1. OH-terminated α-cristobalite SiO2(101) with 4.9 single Si-OH groups per nm², band of the O-H stretch of hydrogen-bonded OH bonded to Si (one mode per cell) at the reacting site after the step O-MoCl4* + H2O → O-MoCl3(OH)* + HCl (earlier: MoCl5 binds at O-H and loses Cl as HCl), computational cell 1.6 nm² in area: DFT (PBEsol) (remark: the product may have lower forms) average interatomic distance in the bonds that stretch 0.988 Å
2. bare Si(001) slab with the (2×1) reconstruction, band of the antisymmetric Si-H stretch of SiH2 bonded to Ge and Si (one mode per cell) at the reacting site after the step Si2H6(g) → Si2H5* + H* (at neighbouring atoms of two dimers in one row (bare Si and bare Ge)), computational cell 2.4 nm² in area: r2SCAN+rVV10 (remark: the product may have lower forms) average interatomic distance in the bonds that stretch 1.486 Å, Cartesian spring constant between the bonded atoms along the internuclear axis 16.7 eV/Å²